| Compound | Space group | System | Theory | Remark | Result | measured |
|---|---|---|---|---|---|---|
| SrGaO₄B | Pccn, #56 | O 1s core electrons | HSE06 hybrid DFT | - | binding energy relative to the valence band maximum 527.31 eV | - |
| MgSnN2 | Pna21 | - | r2SCAN meta-GGA | signs depend on the cell's orientation | electronic contribution to the Pockels coefficient r33 0.22 pm/V; electronic contribution to the Pockels coefficient r23 0.10 pm/V; electronic contribution to the Pockels coefficient r42 0.09 pm/V; electronic contribution to the Pockels coefficient r13 0.37 pm/V; electronic contribution to the Pockels coefficient r51 0.36 pm/V | - |
| NbPd4 | I4/m | - | r2SCAN meta-GGA | - | total e–ph coupling constant 0.29; Σλ_ν/λ for the three lowest phonon branches (ν = 1–3) 29 %; superconducting transition temperature 0.00 K; anisotropic superconducting transition temperature 0.00 K; electronic specific heat coefficient γ including electron-phonon enhancement 9.4 mJ/(K² mol of formula units); density of states at the Fermi level for both spins 0.62 per eV per atom | - |
| rhombohedral LaAlO3 | R-3c | - | r2SCAN meta-GGA | - | wavenumber of the most intense infrared band 425 cm^-1; band strength A of the most intense IR absorption 1730 km/mol; total IR intensity 4659 km/mol; largest ω_LO among the polar modes 729 cm^-1 | - |
| Pt₄Zr₂HfSb₄ | I4̄2m, #121 | p-type conduction | HSE06+SOC | - | highest power factor normalised by the relaxation time at 300 K 13 ×10¹⁰ W/(m K² s); highest power factor normalised by the relaxation time at 600 K 34 ×10¹⁰ W/(m K² s); highest power factor normalised by the relaxation time at 900 K 49 ×10¹⁰ W/(m K² s) | - |
| BiCuS | P1 | at 300 K | r2SCAN meta-GGA | - | phonon frequency at which cumulative κ_lat reaches 50% of the total 36 cm^-1; phonon frequency at which cumulative κ_lat reaches 90% of the total 141 cm^-1 | - |
| Ga₂Te₅ | I4/m, #87 | at 300 K | r2SCAN+rVV10 | - | 3rd-order/2nd-order force ratio in percent for thermal displacements with classical statistics 18; percentage contribution of four-phonon processes to the scattering of heat-carrying phonons 7; percent of lattice heat conduction due to interband phonon tunneling 2 | - |
| alpha-Li₃N | - | - | r2SCAN meta-GGA | - | E_f -0.45 eV atom⁻¹ | formation enthalpy = -39.42 kcal/mol, or -0.4274 eV/atom (298.15 K, weighted mean of two determinations, solution calorimetry) |
| CrW2Se2S4 | R3m | - | r2SCAN+rVV10 | - | nearest-neighbour bond length d(W–S) 2.41 Å; nearest-neighbour bond length d(Cr–Se) 2.44 Å | - |
| NH₄Be₂BO₃F₂ | R3, #146 | - | r2SCAN+rVV10 | without LO-TO splitting | highest phonon wavenumber at q = 0 (without LO–TO splitting) 3553 cm^-1 | - |
| 211 MAX phase AlNb₂C | - | Al 2p core electrons, reference: aluminium, in space group 225 | r2SCAN meta-GGA | - | Fermi-level-referenced binding energy (BE) 72.23 eV; XPS binding energy shift -0.47 eV; initial-state contribution to the core-level shift -0.73 eV; screening contribution to ΔE_B 0.26 eV | - |
| CuRu₂P₄O₁₄ | P1̄, #2 | - | r2SCAN meta-GGA | - | centroid of the phonon DOS 500 cm^-1; Θ_D from the first moment of the phonon DOS 959 K; largest gap in the phonon spectrum 143 cm^-1; zero-point energy 92.9 meV/atom; specific heat at constant volume at 298 K 0.547 J g⁻¹ K⁻¹ | - |